Simulation summary

| compound | case | functional | remark | result |
|---|---|---|---|---|
| elementary step HfCl3* → HfCl2* + Cl* at the Hf/N-terminated (100) surface of HfN | - | r2SCAN+rVV10//rev-vdW-DF2 | the same calculation in rev-vdW-DF2 missed its lab check; the program warned about an electronic state | transition-state energy relative to the adsorbed reactant 0.46 eV |
| the reaction HCOO* → CO2* + H* on Mo(111) | - | optB88-vdW//rev-vdW-DF2 | the same calculation in rev-vdW-DF2 missed its lab check; the path may rise further; only an estimate, as no saddle converged | transition-state energy relative to the adsorbed reactant 0.43 eV |
| reaction Ti(CH3NCH2)(N(CH3)2)Cl2* → Ti(N(CH3)2)Cl2* + CH3NCH2* on Si-terminated C54-TiSi2(111) | - | optB88-vdW//rev-vdW-DF2 | the same calculation in rev-vdW-DF2 missed its lab check; only an estimate, as no saddle converged | transition-state energy relative to the adsorbed reactant 0.78 eV |
| reaction cyclo[CH2CH2CH2CHCH]* → cyclo[CH2CH2CHCHCH]* + H* on N-terminated ε-TaN(10-11) | - | RPBE//rev-vdW-DF2 | - | transition-state energy relative to the adsorbed reactant 0.74 eV; Ea,app (from the gas-phase reactant) 0.03 eV |
| *BHF → *BF + *H over Ir(111) | - | RPBE//rev-vdW-DF2 | the saddle is mainly another motion than the bond's breaking | transition-state energy relative to the adsorbed reactant 0.08 eV |
| *CH3CH(CH2)NCHCNC(CH2)CH2 → *CH3CH(CH)NCHCNC(CH2)CH2 + *H over Ni(111) | - | r2SCAN+rVV10//rev-vdW-DF2 | the same calculation in rev-vdW-DF2 missed its lab check; its magnetic state may differ from rev-vdW-DF2's | transition-state energy relative to the adsorbed reactant 0.44 eV |
| reaction Rh(acac)(CO)2* → Rh(CH3C(O)CHC(CH2)O)(CO)2* + H* on Rh(111) precovered with 5.1 H per nm² | 1.57 nm² cell, acac: acetylacetonate | RPBE//rev-vdW-DF2 | - | transition-state energy relative to the adsorbed reactant 0.62 eV; Ea,app (from the gas-phase reactant) -0.05 eV; ΔETS relative to the clean surface (gas-phase reference for both) 0.20 eV |
| reaction SiCl2SiCl3* → SiCl3* + SiCl2* on Si-terminated PtSi(011) (axes b < a < c) | - | optB88-vdW//rev-vdW-DF2 | the same calculation in rev-vdW-DF2 missed its lab check; the saddle is mainly another motion than the bond's breaking; further bonds break past the saddle | transition-state energy relative to the adsorbed reactant 0.76 eV |
| *CH3NH → *CH3N + *H over W(110) | - | rev-vdW-DF2 | this method missed its lab check | transition-state energy relative to the adsorbed reactant 0.41 eV |
| reaction cyclo[CH2CH2CH2CH2CH2CH]* → cyclo[CH2CH2CH2CH2CHCH]* + H* on Si-terminated hexagonal MoSi2(10-11) | - | rev-vdW-DF2 | this method missed its lab check | transition-state energy relative to the adsorbed reactant 1.40 eV |
| formation of cyclo[CCCH2CH2CHCHCH2CH2]* and H* from cyclo[CCH2CH2CHCHCH2CH2CH]* on the Ru(0001) facet | - | optB88-vdW//rev-vdW-DF2 | the same calculation in rev-vdW-DF2 missed its lab check | transition-state energy relative to the adsorbed reactant 0.08 eV |
| reaction SiH3SiH2SiH2* → SiH2SiH2* + SiH3* on Ni-terminated δ-Ni2Si(100) (axes b < a < c) | - | RPBE//rev-vdW-DF2 | an adsorbate has partly split; an earlier saddle may be higher | transition-state energy relative to the adsorbed reactant 0.28 eV |
| reaction Cu(cod)* → Cu(cyclo[CH2CH2CHCHCH2CHCHCH])* + H* on Cu(111) | cod: 1,5-cyclooctadiene | RPBE//rev-vdW-DF2 | the barrier may be too low, as DFT didn't follow the whole path | transition-state energy relative to the adsorbed reactant 1.51 eV |
| the reaction PF* → F* + P* on Co(0001) | - | RPBE//rev-vdW-DF2 | - | transition-state energy relative to the adsorbed reactant 0.83 eV |
| reaction Al(N(CH3)2)Cl* → AlCl* + N(CH3)2* on Al-terminated θ-CuAl2(001) | - | RPBE//rev-vdW-DF2 | the surface itself rearranges | transition-state energy relative to the adsorbed reactant 0.92 eV |
| scission of surface-bound C2H5 into surface-bound CH3 and CH2 on the Al/Rh termination of RhAl(110) | - | optB88-vdW//rev-vdW-DF2 | the same calculation in rev-vdW-DF2 missed its lab check | transition-state energy relative to the adsorbed reactant 1.41 eV |